DFT results

| formula | system | method | remark | ΔE_uptake of the ligand [eV] |
|---|---|---|---|---|
| α-AlF₃(011̄2) at its sixfold-coordinated site | reaction Al(C2H5)2* + F* + Zn(C2H5)2(g) → Al(C2H5)3* + ZnF(C2H5)(g) at a top Al atom (originally bonded to 6 F), 1.92 nm² surface cell | r2SCAN+rVV10 | not checked against measurements; a state may be metastable | 2.03 |